Simulation summary

## gaseous SrH2
PBE0-D3(BJ) results
molecular dipole: 6.04 D
E_HOMO: -5.42 eV
calculated HOMO–LUMO gap: 3.77 eV
E_ZPE: 16.5 kJ mol⁻¹
S°(298 K): 233 J/(mol K)
harmonic frequency of the strongest IR band: 1176 1/cm

## O2 adsorbed on Rh(111) precovered with 11.9 O per nm², 1.01 nm² cell
rev-vdW-DF2 results
minimum bond length from adsorbed-species oxygen to surface rhodium: 1.99 Å
O–O bond length in the adsorbate: 1.38 Å

## Ni2Si (Pnma), Ni-Si divacancy
PBEsol + transition-state theory with r2SCAN vibrations results
remark: the same calculation in r2SCAN missed its lab check on diffusion in compounds; a lower path may exist
log₁₀ of the defect's own diffusivity parallel to b (cm²/s, not multiplied by defect concentration) at 300 °C: -11.9

## ionization of HSO₃⁻ to its conjugate base SO₃²⁻ and H⁺ in aqueous solution, ligand, in any protonation state: sulfite
LC-ωPBE-D3(BJ)/SMD//B3LYP-D4 with no outer waters and a literature proton hydration energy results
remark: the same calculation in ωB97M-V/SMD missed its lab check; the method's mean absolute error on like measurements is 3.8 log units
−log₁₀ K_a (T = 25 °C): 16.6

## melt-quenched amorphous InGaZnO₄ (quench rate 3 K/ps), Zn atom (bonded to 4 O; 3.66 Å from the defect) at an O vacancy holding one H (charge +1; as H on metal; the missing O was bonded to 1 Ga and 3 Zn; nearest metals Ga at 1.8 Å, Zn at 1.9 Å, Zn at 2.9 Å, Zn at 3.1 Å and Ga at 3.3 Å)
HSE06 on r2SCAN geometries results
remark: such values missed their lab check; a learned potential made the glass; includes a lasting rearrangement of the glass
⁶⁷Zn NQCC (C_Q): 11.1 MHz

## a Ge vacancy near the interface of pseudomorphic Si0.5Ge0.5 on Si(001), 7.8 Å into the Si0.5Ge0.5 from interface 1, at a site bonded to 2 Ge + 2 Si
r²SCAN results
remark: one site in one model; shallow levels aren't counted; a nearby site is lower; a lower state of another sort isn't counted
equilibrium charge state with E_F = E_VBM of Si₀.₅Ge₀.₅: 0.00 e
stable charge state for the Fermi level at the Si₀.₅Ge₀.₅ conduction band minimum: -2 e

## clean (111) surface of bixbyite In₂O₃, reaction InCl3(PMe3)* + 3 H* (on O) → In vacancy holding 3 H + InCl3(PMe3)(g) at a top In atom (originally bonded to 5 O), cell area 1.78 nm²
RPBE//r2SCAN+rVV10 results
remark: not checked against measurements; a state may be metastable; the last uptake includes an O atom's return to its site
desorption energy (E_des) of the etch product: 0.52 eV

## hexagonal Ru (P6₃/mmc), foreign Au atom on the (0001) crystal face, Au replacing one surface-layer Ru atom every 8.1 Å along the foot of the close-packed, square-faceted A step, on unreconstructed vicinal (011̄9) with alternating A and B steps an average of 10.5 Å apart
PBEsol results
remark: converged only to about 0.04 eV
ΔΦ relative to the clean surface: 0.00 eV

## thermal ALD of Al3Sc on Al/Sc-terminated Al3Sc(111) from ScCp3, then Al(CH3)3, then H2, doses: 10 Pa for 2 s then 100 Pa for 10 s then 100 Pa for 10 s, with 5 s purges
a mean-field microkinetic model on optB88-vdW//rev-vdW-DF2 (worse than guessing on published processes) results
remark: this model missed its lab check; the precursor already loosens a ligand as it lands; the model has no sink for the precursor's carbon, so any that stays limits growth; saturation is unsure, as dense layers rebuild the surface; the cycles deposit an excess of the co-reactant's metal, with solid C favoured; the co-reactant alone keeps depositing its own metal
net Al GPC at 400 °C: 3.0 atoms/nm²
net Sc GPC at 400 °C: 0.013 atoms/nm²

## Mo(NH₃)(CO)₃_ads → Mo(NH₃)(CO)₂_ads + CO_ads on Mo₂N(001) (β phase, Mo/N surface termination)
harmonic transition-state theory on RPBE//rev-vdW-DF2 results
remark: only an estimate, as no saddle converged
base-10 logarithm of the forward reaction rate constant in s⁻¹ at 200 °C: 10.1
base-10 logarithm of the forward reaction rate constant in s⁻¹ at 300 °C: 10.6
base-10 logarithm of the forward reaction rate constant in s⁻¹ at 400 °C: 11.0

## a-InGaZnO (In:Ga:Zn = 2:3:1), In atom (bonded to 6 O; 2.75 Å from the defect) at interstitial H (charge +1; as a hydroxyl; nearest metals In at 2.7 Å, In at 2.8 Å, In at 2.9 Å, In at 2.9 Å and In at 3.0 Å)
r²SCAN results
remark: not checked against measurements; a learned potential made the glass; without the cell's charged background, about 0.2 eV higher per unit of positive charge; with the core hole its sign may differ
initial-state indium 1s core-electron binding energy minus its mean value in the film without defects: 0.14 eV
ΔE_B(In 1s, initial state) with respect to the same site in the defect-free cell: 0.31 eV

## CeO2 (Fm-3m), fluorite-type structure, in tension along [110], other stresses relaxed
r²SCAN results
remark: past the first instability in r2SCAN
smallest cerium–oxygen separation at maximum stress between atoms that were neighbours at zero strain: 2.21 Å
longest Ce-O distance at maximum stress among pairs that are neighbours in the undeformed lattice: 2.80 Å
shortest O–O bond length at peak stress among bonds present in the unstrained crystal: 2.67 Å
d_max(O–O) at peak stress over the neighbour pairs of the undeformed lattice: 3.02 Å

## a-InGaZnO (In:Ga:Zn = 10:1:1), In atom (bonded to 6 O at 2.14 to 2.27 Å), quenched structure 4, no defects
LAK on r2SCAN geometries results
remark: such values missed their lab check, which had only other elements; a learned potential made the glass
¹¹⁵In quadrupolar coupling constant C_Q: 162 MHz

## H-covered Si(001)-(2×1) with rebonded SB step edges, apart from the reacting sites, reaction H2S(g) → SH* + H* (dissociative adsorption) at two neighbouring rebonded atoms at a step's foot (bare Si and bare Si), surface supercell of 4.73 nm²
RPBE//r2SCAN+rVV10 results
remark: r2SCAN+rVV10 missed its lab check on barriers; a lower path may exist; the saddle may be that of another motion
activation barrier from the adsorbed state: 0.02 eV
ΔE‡ measured from the infinitely separated reactants: -0.31 eV
reverse barrier: 2.13 eV

## the MnP-type NiSi(010) / 7 N atoms per nm² / MnP-type NiSi(010) junction, listed from the bottom up, close-packed rows parallel
r2SCAN + Landauer transport results
remark: this method missed its lab check on sharp joins of pure metals; an idealized interface
AR: 2.37 fΩ m²
average reflection probability R: 56.9 %
G/A (Landauer): 0.2401 ×10¹⁵ S/m²

## N-decorated O vacancy near the interface of amorphous HfO₂ on amorphous InGaZn₄O₇, 0.2 Å deep in a-HfO₂, measured from interface 1
TASK results
remark: one site in one model; a metastable level in HSE06; the glass itself may hold the carrier; the same calculation in HSE06 missed its lab check
E(0/-1) − E_V, with E_V of amorphous InGaZn₄O₇: 0.98 eV